Simulation summary

1. the reaction BBr* → B* + Br* on W(110): harmonic transition-state theory on optB88-vdW//rev-vdW-DF2 (remark: the same calculation in rev-vdW-DF2 missed its lab check on barriers) base-10 logarithm of the forward reaction rate constant in s⁻¹ at 200 °C 9.4, base-10 logarithm of the forward reaction rate constant in s⁻¹ at 300 °C 9.9, base-10 logarithm of the forward reaction rate constant in s⁻¹ at 400 °C 10.2, lg(k$_{rev}$/s⁻¹) at 300 °C, site-normalised, unit coverages 4.2
2. S incorporated interstitially just under the mixed Ni–Si termination of NiSi(111), axes b < a < c, 1.3 S atoms/nm², most stable site 2.15 to 4.3 Å deep: r2SCAN+rVV10 on rescaled rev-vdW-DF2 geometries (remark: the same calculation in rev-vdW-DF2 missed its lab check on pure metals; a host atom moved far off its site; metastable, as a structure with a displaced host atom lies over 1 eV lower) absorption energy E$_{abs}$ (S from gaseous H$_2$S minus H$_2$, negative values exothermic) 3.37 eV, ΔE vs. S(ads) 4.76 eV
3. amorphous In-Ga-Zn oxide (In:Ga:Zn = 2:1:2), O atom (bonded to 2 In, 1 Ga and 1 Zn; 3.74 Å from the defect) at an O vacancy holding one H (charge +1; as H on metal; the missing O was bonded to 1 In and 2 Ga; nearest metals Ga at 2.1 Å, Ga at 2.4 Å, In at 2.7 Å, Zn at 3.2 Å and Zn at 3.2 Å): r2SCAN (remark: such values missed their lab check; a learned potential made the glass) ¹⁷O QCC (C_Q) -2.89 MHz, electric field gradient asymmetry parameter 0.85
4. amorphous InGaO_x (In/Ga = 1/2), O atom (bonded to 3 Ga; to 4 Ga without the defect; 2.96 Å from the defect) at interstitial H (charge +1; as a hydroxyl; nearest metals Ga at 2.5 Å, Ga at 2.6 Å, In at 2.7 Å, Ga at 2.7 Å and In at 2.9 Å): LAK on r2SCAN geometries (remark: such values missed their lab check; a learned potential made the glass; includes a lasting rearrangement of the glass) ¹⁷O QCC (C_Q) 3.99 MHz
5. gas-phase RuO$_2$Br fragmenting into RuOBr and atomic oxygen: ωB97M-V//ωB97X-D3(BJ) (remark: not checked against measurements; unsure, as CCSD(T) disagrees; a ground state's spin is unsure) bond dissociation energy D_0 4.62 eV
6. gaseous IrF5, name: iridium pentafluoride: PBE0-D3(BJ)//ωB97X-D3(BJ) (remark: not checked against measurements; includes a large, rough spin-orbit shift) VIE 12.22 eV, first adiabatic ionization energy 11.93 eV
7. low-density amorphous InGaZnO$_4$ (5.24 g/cm³), O atom (bonded to 2 Ga and 1 Zn; to 2 Ga and 2 Zn without the defect; 2.74 Å from the defect) at an O vacancy holding one H (charge -1; as H on metal; the missing O was bonded to 2 Ga and 1 Zn; nearest metals Ga at 1.7 Å, Ga at 1.8 Å, Zn at 3.1 Å, Zn at 3.3 Å and In at 3.4 Å): HSE06 on r2SCAN geometries (remark: such values missed their lab check; a learned potential made the glass; metals trap two of the electrons, and in HSE06 such forms are almost never as stable as charge +1) ¹⁷O QCC (C_Q) -4.30 MHz
8. α-As$_2$Te$_3$ (space group C2/m), substitutional In on the As site (In$_{As}$), 4i Wyckoff site, 6 Te neighbours, mean distance 2.87 Å: r2SCAN+rVV10 Bader charge of the In atom in charge state 0 0.89 e
9. Si-Si bond cleavage in Si(OH)$_3$-SiH$_3$ (a cluster model of silicon) by HF$_2$⁻ in aqueous solution, 1 further explicit water, etchant at 1 mol/L, associative path: ωB97M-V/SMD//B3LYP-D4 (remark: this method missed its lab check; with so few waters the separated reactants lie too high, so the etchant seems too reactive) Gibbs free energy of activation ΔG‡ at 25 °C for the greatest climb from the reactants or any previously reached minimum 48.3 kJ mol⁻¹, log10(k$_{Eyring}$/s⁻¹) per bond at 25 °C with 1 mol/L etchant 4.3, base-10 logarithm of the second-order rate constant per bond in L/(mol·s) from the Eyring equation at 25 °C and infinite dilution 4.3
10. glassy In$_2$O$_3$, O atom (bonded to 3 In at 2.11 to 2.21 Å), pristine structure from quench run 1: r2SCAN with semicore states (remark: such values missed their lab check; a learned potential made the glass) ¹⁷O QCC (C_Q) 4.95 MHz
11. Si-O scission intermediate (SiO$_2$ model cluster: Si(OH)$_3$-OSiH$_3$, etching species: HF$_2$⁻, solvent: water), 1 further explicit water, etchant at 1 mol/L, associative path; at this point: adduct: ωB97M-V/SMD//B3LYP-D4 Wiberg index of the scissile Si–O bond to the leaving group 0.66, q$_{IAO}$(central Si) 1.91 e, IAO atomic charge on the departing O atom -1.03 e, Si-F Wiberg bond order (new bond) 0.47
12. RhH (space group Fm-3m): r2SCAN+rVV10//rev-vdW-DF2 (remark: only collinear orders in a small cell were searched) total magnetic moment per formula unit 0.77 Bohr magnetons, highest magnetic moment on any atom 0.77 Bohr magnetons
13. alpha-Al$_2$O$_3$ (space group R$\bar{3}$c), C–Ge complex (C$_{O}$–Ge$_{Al}$), charge -1, C1 symmetry, local vibrational mode: the highest of 2: PBEsol at r2SCAN's lattice (remark: its lab check passed, but had no case like this) harmonic vibrational wavenumber 1065 cm^-1
14. gas-phase dissociative electron attachment e⁻ + c-C6H12 → C6H11⁻ (SMILES [CH]1CCCCC1) + H, parent molecule: cyclohexane: r2SCAN-D4//ωB97X-D3(BJ) (remark: not checked against measurements) thermodynamic energy threshold E$_{thr}$ at 0 K 4.07 eV
15. bare RuAl (110) substrate, surface Ru atom (bonded to 6 Al and 4 Ru, and to C and W of the adsorbate; 0.1 Å above the adsorbate-free surface's top heavy atom; one of 2 alike) beside reacted W(CO)6 (split into C4O4W (on Al and Ru) and 2 × CO (on Ru)), at a coverage of 1.00/nm²: PBEsol ΔSCF on r2SCAN+rVV10 geometries (remark: its lab check passed, but had no case like this; its calibration, in a metal, may not carry over; other products may be lower) Ru 3d5/2 BE (vs. E$_F$, one-point calibration to experiment) 279.13 eV
16. otherwise H-terminated Ge(110), band of the Ge-H stretch of GeH bonded to three Ge (one mode per cell) at the reacting site before the step SiH4(g) → SiH3* + H* (at two bonded surface atoms (bare Ge and bare Ge)), 1.4 nm² surface cell: r2SCAN+rVV10 ⟨d⟩ of the stretching bonds 1.550 angstrom, axial component of the bond's Cartesian interatomic force constant 14.3 eV/Å²